DFT results

| crystal | space group | theory | reflectivity (450 nm) [%] | reflectivity (550 nm) [%] | reflectivity (633 nm) [%] | reflectivity (650 nm) [%] |
|---|---|---|---|---|---|---|
| orthorhombic GaTi2B2 | Cmmm | DFT-r2SCAN | 46 | 46 | 49 | 49 |
| tetragonal Rh5ZrSc2Si2 | P4/mbm | DFT-r2SCAN | 48 | 45 | 48 | 49 |
| ZrNb3Sn2C2 | P3m1 | DFT-r2SCAN | 47 | 45 | 48 | 50 |
| tetragonal In2Au5Mg | I4/mmm | DFT-r2SCAN | 76 | 81 | 79 | 79 |
| cubic W4ZrY | F-43m | DFT-r2SCAN | 61 | 62 | 59 | 59 |
| monoclinic Zn2LaSr2As4 | C2/m | r²SCAN+rVV10 | 42 | 38 | 33 | 33 |
| Zr6RuZn5 | Cmmm | DFT-r2SCAN | 52 | 57 | 56 | 56 |
| orthorhombic GaZnSr3 | Cmcm | r²SCAN+rVV10 | 58 | 61 | 64 | 64 |
| orthorhombic ordered In0.0625Ga0.875Al0.0625 | Amm2 | DFT-r2SCAN | 93 | 93 | 93 | 93 |
| tetragonal RhCoW2 | I4/mmm | DFT-r2SCAN | 60 | 63 | 64 | 64 |
| tetragonal FeMn2CrN | P4/mmm | DFT-r2SCAN | 46 | 49 | 47 | 46 |
| tetragonal Al2Ag5Mg | I4/mmm | DFT-r2SCAN | 62 | 65 | 63 | 62 |
| cubic Zn13Yb | Fm-3c | DFT-r2SCAN | 72 | 71 | 67 | 67 |
| RuRh2Pt | R-3m | DFT-r2SCAN | 75 | 79 | 81 | 81 |
| tetragonal AuCuLaSi2 | I-4m2 | DFT-r2SCAN | 50 | 47 | 46 | 47 |
| rhombohedral Y8As3TeSe4 | R-3m | r²SCAN+rVV10 | 22 | 15 | 11 | 16 |
| trigonal Al6Ta10B | P-31m | DFT-r2SCAN | 52 | 54 | 57 | 57 |
| cubic ZnPt2Zr | Fm-3m | DFT-r2SCAN | 34 | 31 | 55 | 60 |
| orthorhombic NiMgP | Pnma | DFT-r2SCAN | 43 | 33 | 29 | 29 |
| tetragonal Au5Ca2Ge2 | P4/mmm | DFT-r2SCAN | 63 | 58 | 58 | 60 |
| tetragonal IrBaN | P42/mmc | DFT-r2SCAN | 36 | 41 | 55 | 58 |
| hexagonal Al3Pt2La | P6/mmm | DFT-r2SCAN | 49 | 51 | 57 | 58 |
| orthorhombic CuBa2Ge2Si | Fmmm | DFT-r2SCAN | 39 | 43 | 42 | 42 |
| Sr2FeO3S | P4/nmm | DFT-r2SCAN | 25 | 23 | 30 | 29 |